Computed values

## Mo3GeSi2 [#123]
TM results
N(E) within ~0.2 eV of EF: 1.060 states/eV per atom

## Hf2GaN [#160]
DFT-HSE06 results
N(E) within ~0.2 eV of EF: 0.291 states/eV per atom
average Fermi velocity: 6.008 10⁵ m/s

## ZrWV2 [#225]
DFT-r2SCAN results
N(E) within ~0.2 eV of EF: 1.564 states/eV per atom
average Fermi velocity: 3.859 10⁵ m/s
intraband plasma frequency ωp (isotropic average): 6.785 eV
direction-averaged ρλ: 4.796 10⁻¹⁶ Ω m²

## Ta6GaSb [Pm-3]
LAK results
N(E) within ~0.2 eV of EF: 1.032 states/eV per atom

## TaNiSi [F-43m], at 5 GPa
DFT-r2SCAN results
N(E) within ~0.2 eV of EF: 0.687 states/eV per atom
average Fermi velocity: 4.035 10⁵ m/s
intraband plasma frequency ωp (isotropic average): 4.834 eV
direction-averaged ρλ: 9.243 10⁻¹⁶ Ω m²

## CaPtCN [#129]
HISS results
N(E) within ~0.2 eV of EF: 0.162 states/eV per atom

## SnSi3Ge4 [#156]
PBEsol+SOC results
N(E) within ~0.2 eV of EF: 0.103 states/eV per atom

## Zr2PdAu [#123]
PBEsol+SOC results
N(E) within ~0.2 eV of EF: 0.964 states/eV per atom
average Fermi velocity: 5.096 10⁵ m/s

## ZrPt2 [#71]
DFT-PBEsol results
N(E) within ~0.2 eV of EF: 0.604 states/eV per atom
average Fermi velocity: 3.752 10⁵ m/s
Voigt–Reuss–Hill shear modulus: 46.74 GPa
E_Hill: 130.4 GPa
VRH Poisson's ratio: 0.395

## HfMnCuRh [#216], lattice parameters set to HfMnIrRh values
DFT-r2SCAN results
N(E) within ~0.2 eV of EF: 0.638 states/eV per atom
average Fermi velocity: 4.769 10⁵ m/s
spin polarization P close to the Fermi level: -1.99 %
maximum spin magnetic moment on a single atom: 4.176 μ_B

## Ti2Ag [#139], [001] axis strained by -1.5%, remaining dimensions unchanged
DFT-HSE06 results
N(E) within ~0.2 eV of EF: 0.360 states/eV per atom
average Fermi velocity: 5.443 10⁵ m/s
strain energy: 1.745 meV per atom
uniaxial stress (+ tensile, − compressive): -2.124 GPa

## Sc2NS [#166]
DFT-r2SCAN results
N(E) within ~0.2 eV of EF: 0.347 states/eV per atom
average Fermi velocity: 5.136 10⁵ m/s
intraband plasma frequency ωp (isotropic average): 4.341 eV
free-carrier plasma energy in the ab plane: 4.751 eV
Drude plasma frequency for light polarized along c: 3.374 eV
direction-averaged ρλ: 14.45 10⁻¹⁶ Ω m²

## TaTiZnGa [#119]
rev-vdW-DF2 results
N(E) within ~0.2 eV of EF: 0.579 states/eV per atom
average Fermi velocity: 4.199 10⁵ m/s

## ZrRuNiGa [#216]
optB88-vdW results
N(E) within ~0.2 eV of EF: 0.730 states/eV per atom
average Fermi velocity: 3.477 10⁵ m/s

## Ti3MnFe2 [#123], under an applied pressure of 4 GPa
DFT-r2SCAN results
N(E) within ~0.2 eV of EF: 0.408 states/eV per atom
spin polarization P close to the Fermi level: -53.34 %
maximum spin magnetic moment on a single atom: 1.247 μ_B

## Sc2Au4ZnGa [#123], lattice parameters set to Sc2Rh4ZnGa values
DFT-HSE06 results
N(E) within ~0.2 eV of EF: 0.330 states/eV per atom

## B20 NiSi [P213]
DFT-PBEsol results
N(E) within ~0.2 eV of EF: 0.337 states/eV per atom

## Ca2Au3Si [#166]
DFT (LDA) results
N(E) within ~0.2 eV of EF: 0.370 states/eV per atom

## AgCuIn [#107], (100) in-plane biaxial strain of -4.5%
WC results
N(E) within ~0.2 eV of EF: 0.256 states/eV per atom
average Fermi velocity: 11.49 10⁵ m/s
strain energy: 3.311 meV per atom
direction-averaged in-plane stress σip (positive for tension): -0.628 GPa

## CuO [#216], -1.2% axial strain in the [110] direction
DFT (LDA) results
N(E) within ~0.2 eV of EF: 1.112 states/eV per atom
average Fermi velocity: 2.937 10⁵ m/s
strain energy: 0.255 meV per atom
uniaxial stress (+ tensile, − compressive): -0.606 GPa

## PtPdAgIn [#47]
DFT-r2SCAN results
N(E) within ~0.2 eV of EF: 0.214 states/eV per atom
average Fermi velocity: 6.400 10⁵ m/s
intraband plasma frequency ωp (isotropic average): 4.641 eV
direction-averaged ρλ: 19.76 10⁻¹⁶ Ω m²

## VB [#63], lattice parameters set to TiB values
DFT (LDA) results
N(E) within ~0.2 eV of EF: 0.379 states/eV per atom
average Fermi velocity: 3.434 10⁵ m/s

## TiIr2Al [#225], lattice parameters set to TiCo2Al values
SOGGA results
N(E) within ~0.2 eV of EF: 1.054 states/eV per atom
average Fermi velocity: 2.533 10⁵ m/s

## RhNiAg4 [#47], lattice parameters set to RhPdAg4 values
BLYP results
N(E) within ~0.2 eV of EF: 0.797 states/eV per atom
maximum spin magnetic moment on a single atom: 0.505 μ_B